Simulation summary

missing silicon atom near the interface of pseudomorphic Si0.75Ge0.25 on Si(001), 3.4 Å into the Si0.75Ge0.25 from interface 1, at a site bonded to 4 Si
functional: r²SCAN
remark: one site in one model; a metastable level in HSE06; a nearby site is lower; a lower state of another sort isn't counted; the same calculation in HSE06 missed its lab check
thermodynamic charge transition level ε(0/-1) referenced to the Si0.75Ge0.25 valence band maximum: 0.41 eV

reactant complex of the gas-phase reaction WCl5 + cyclo[NHSiH2NHSiH2] → W(cyclo[NSiH2NHSiH2])Cl4 + HCl, doublet; second reactant: a molecular model of a silazane ring of two Si; surface modeled: silicon nitride
functional: PW6B95-D3(BJ)//ωB97X-D3(BJ)
remark: not checked against measurements; a structure keeps a stray imaginary mode; strong spin-orbit coupling is left out
H − H(separated reactants) at 298 K: -105.8 kJ/mol